Calculated properties

crystal, symmetry, case, theory, result
tetragonal WSi₂ (001), -, 11.7 Å film, PW91, DOS within ~0.2 eV of E_F 0.488 states/eV per atom
orthorhombic PtNiGeSi (100), Pmn2₁, 7.0 Å film, DFT-PBEsol, γ_surf 1.66 J m-2
tetragonal Ba₄HF₃Cl₄, I4̄2m, -, DFT-PBE, alloy formation enthalpy from the P4/nmm parent compounds BaFCl and BaHCl 0.261 meV/atom
trigonal MgZn₂S₃ (112̄0), P3m1, 3.9 Å film, DFT-HSE06, calculated band gap 4.06 eV